Simulation summary

amorphous InGaZnO4 of low density (5.24 g/cm³), In atom (neighbours O at 2.03, 2.03, 2.13, 2.14 and 2.63 Å; nearest metal In at 3.36 Å; 5.6 Å from the defect) at an O vacancy holding one H (charge 0; as H on metal; the missing O was bonded to 2 Ga and 1 Zn; nearest metals Ga at 1.8 Å, Ga at 1.8 Å, In at 3.0 Å, Zn at 3.1 Å and Zn at 4.0 Å) by r2SCAN meta-GGA (remark: a learned potential made the glass; this form is never the stable one in HSE06) → s-channel spin population in the atom's projector augmented-wave sphere 0.001 electrons, p-projected spin density integrated over the atomic PAW sphere 0.000 electrons, n<sub>d</sub>↑ − n<sub>d</sub>↓ in the atom's PAW sphere 0.001 electrons